B3NP2 in Imm2, #44 by GFN1-xTB (tight binding) => longitudinal speed of sound in a polycrystal 11.87 km/s, transverse speed of sound in a polycrystal 7.413 km/s, elastic Debye temperature 1139 K